Calculated properties

Rh(acac)(CO)₂(ads) → Rh(CO)₂(ads) + acac(ads) on Rh(111) at a precoverage of 11.4 Al nm⁻², 1.57 nm² cell, acac: acetylacetonate by rev-vdW-DF2 (remark: this method missed its lab check on clean surfaces' barriers; the layer has a lower arrangement that the search missed; the barrier may be far too high, as the path may not begin at the reactant's lowest pose; the surface itself rearranges; the layer rearranges into a higher form than its reference, and a lower one may exist; the search may have missed a lower arrangement of the layer; it binds differently on the clean surface) → change in transition-state energy from the clean surface, with both energies relative to the gas -1.37 eV
α-cristobalite SiO₂(101) slab bearing 4.9 single silanols (≡Si-OH) per square nanometer of surface, band of the O-H stretch of weakly hydrogen-bonded OH bonded to Si (the lower in wavenumber of 2 such; one mode per cell) at the reacting site before the step Ge-O-H* + HfCl4 → Ge-O-HfCl3* + HCl (earlier: GeCl4 binds at O-H and loses Cl as HCl, then H2O replaces the grafted group's Cl with OH, releasing HCl (three times)), computational cell 1.6 nm² in area by PBEsol (remark: such values missed their lab check in r2SCAN+rVV10) → harmonic normal-mode frequency 3490 cm^-1
AlN, calcium-yttrium pair (Ca_{Al}–Y_{Al}), charge +1, spin 1, about Cs symmetry, nucleus: Y with 5 N at 2.13 to 2.96 Å, part of the defect, 4.67 Å from the atom with the most spin by HSE06 (remark: the isotropic part lacks core polarization) → yttrium-89 principal hyperfine coupling closest to zero 0.03 MHz, ⁸⁹Y principal hyperfine coupling constant (intermediate in magnitude) 0.18 MHz, ⁸⁹Y hyperfine A-tensor eigenvalue of largest magnitude 0.22 MHz
Ru (P6₃/mmc, No. 194), (0001) cleavage through a layer of substitutional Ta on Ru sites, 3.95 Ta atoms/nm² (1 per 4 primitive surface cells), charge-neutral supercell, cleaved between atomic layers 2.13 Å apart by RPBE on rescaled r2SCAN geometries (remark: not checked against measurements) → change in unrelaxed cleavage energy per Ta atom with respect to the pristine crystal 0.01 eV, σ_max of the rigid traction–separation curve (estimated at the r²SCAN peak position) 34.4 GPa, relative change in cohesive strength vs. the pure crystal (estimated at the r2SCAN peak-stress separation) -1.5 %
rearranged bare m-HfO₂ (001), one impact of a neutral 25 eV Ar atom, 0° incidence, line of flight 1.65 Å from O located 0.1 Å under the top and 1.17 Å from O located 1.7 Å under the top, surface temperature 0 K by r2SCAN molecular dynamics (remark: one trajectory, not a mean) → largest depth attained by Ar along the inward normal from the uppermost host atom (negative above it) 1.67 Å, distance of closest approach between the projectile and any Hf atom 2.21 Å, distance of closest approach between the projectile and any O atom 1.82 Å
α-Al₂O₃(0001) hydroxylated to 15.3 bridging OH/nm², reaction O-H* + O-Al(OH)2* → (O)2Al(OH)* + H2O (condensation; following O-H* + AlMe3 → O-AlMe2* + CH4 and then O-AlMe2* + H2O → O-AlMe(OH)* + CH4 and then O-AlMe(OH)* + H2O → O-Al(OH)2* + CH4; the grafted Al is bonded to one O and one OH of the surface), simulation box cross-sectional area: 1.37 nm2 by RPBE//r2SCAN+rVV10 (remark: not checked against measurements) → activation energy 0.75 eV, reverse barrier height measured from the adsorbed product state 0.39 eV
Cu(100) (clean surface), ordered monolayer of the alcohol C18H38O (R-OH → RO* + ½ H2, R = octadecyl), 4.51 molecules/nm², 2 per cell by BEEF-vdW on rev-vdW-DF2 geometries (remark: not checked against measurements) → monolayer formation energy per molecule from the uncoated substrate and the vapor (negative values favorable) -1.36 eV, Φ_bare 4.73 eV
reaction H2* → 2 H* on Si-terminated IrSi(011) (axes b < a < c) precovered with 15.3 Si per nm², slab area 1.57 × 10⁻¹⁴ cm² per cell by r2SCAN+rVV10//rev-vdW-DF2 (remark: the same calculation in rev-vdW-DF2 missed its lab check on clean surfaces' barriers; the layer is metastable; the clean surface was searched harder than the layer; the clean surface's value is doubtful) → change in transition-state energy from the clean surface, with both energies relative to the gas 0.20 eV
amorphous In2O3, O atom (bonded to 4 In; 3.90 Å from the defect) at interstitial H (charge +1; as a hydroxyl; nearest metals In at 2.6 Å, In at 2.6 Å, In at 2.6 Å, In at 2.7 Å and In at 2.8 Å) by r2SCAN (remark: such values missed their lab check; a learned potential made the glass) → NQCC C_Q for ¹⁷O -2.00 MHz, EFG asymmetry parameter η 0.75
H-terminated Si₀.₅Ge₀.₅(100)-(2×1) with one H per dimer atom, etch step H(g) → H (on the site's neighbour Si), with the surface's Ge-Si parted (the first reaction of H• near the Si-Si back bond of (*GeH)(*Si)2SiH), near the site: one Si that starts bonded to Si at 2.35, Ge at 2.38, Ge at 2.40 and Ge at 2.41 Å, 1.22 nm² cell by r2SCAN+rVV10 (remark: this method missed its lab check on barriers; another bond may react more easily; no saddle was found; one random arrangement of the alloy; semilocal DFT tends to lower or remove radicals' barriers) → activation barrier with respect to the path's initial configuration 0.00 eV
uncovered Co(0001) substrate, recoil ejection of Co from the surface, θ = 50° from the outward normal, φ random over open azimuths, highest atom Co with 9 Co-Co surface bonds, ER = 8.514 eV, 0.63 nm² cell, T = 0 K, one trajectory by r2SCAN molecular dynamics → instantaneous Ek of Co in the surface-normal direction at 15.34 fs 3.32 eV, instantaneous Ek of Co in the surface-normal direction at 31.28 fs 4.08 eV, instantaneous Ek of Co in the surface-normal direction at 43.98 fs 4.21 eV, instantaneous Ek of Co in the surface-normal direction at 57.28 fs 3.50 eV, instantaneous Ek of Co in the surface-normal direction at 74.25 fs 2.48 eV, instantaneous Ek of Co in the surface-normal direction at 93.28 fs 1.64 eV
gaseous OsO3F2, name: difluorotrioxoosmium by ωB97M-V//ωB97X-D3(BJ) (remark: not checked against measurements; unsure, as CCSD(T) disagrees; the double hybrid and the other functionals disagree) → anion vertical detachment energy 4.56 eV